Task: estimate the r²SCAN with HSE06 band edges result for S-site As (As_S) in Nd10S19 in P4_2/n, tetragonal (Wyckoff position 8g (0.08, 0.61, 0.75), chemical potential limit giving the lowest defect formation energy) (remark: further charges may be stable).
Answer: formation energy with Fermi level in mid gap 0.80 eV

Task: estimate the r²SCAN+rVV10 with HSE06 band edges result for In-site Ni (Ni_In) in ordered AgInSe0.5S1.5 in C2, monoclinic (under the most favorable growth conditions for the defect).
Answer: formation energy with Fermi level in mid gap 0.96 eV

Task: estimate the r²SCAN with HSE06 band edges result for Ga-site Si (Si_Ga) in Sr2GaSbO6 in I4/m, tetragonal (under the most favorable growth conditions for the defect).
Answer: formation energy with Fermi level in mid gap 1.13 eV

Q: What does r²SCAN with HSE06 band edges give for a vacant O site (Va_O) in pyrochlore-type lanthanum zirconate (48f site at (0.42, 0.12, 0.12), most favorable growth conditions for the defect) (remark: further charges may be stable)?
A: The formation energy with Fermi level in mid gap is -1.63 eV.

Task: estimate the r²SCAN+rVV10 with HSE06 band edges result for interstitial H (H_i) in CuAu-I In0.5Al0.5As (under the most favorable growth conditions for the defect).
Answer: formation energy with Fermi level in mid gap 1.96 eV

Q: What does r²SCAN with HSE06 band edges give for Ca-site La (La_Ca) in parawollastonite (calcium metasilicate) in P2_1/c, monoclinic (Wyck. 4e, frac. coords 0.26 0.12 0.6, defect's lowest-energy growth limit) (remark: further charges may be stable)?
A: The formation energy with Fermi level in mid gap is -0.58 eV.

Task: estimate the r²SCAN with HSE06 band edges result for interstitial H in ZnAs in Pbca (in the growth that favours it most).
Answer: formation energy with Fermi level in mid gap 1.78 eV

Q: What does r²SCAN with HSE06 band edges give for a vacant B site (Va_B) in dicalcium hexaborate (Ca2B6O11) in P2_1/c, monoclinic (Wyck. 4e, frac. coords 0.2 0.24 0.31, defect's lowest-energy growth limit) (remark: further charges may be stable)?
A: The formation energy with Fermi level in mid gap is 1.88 eV.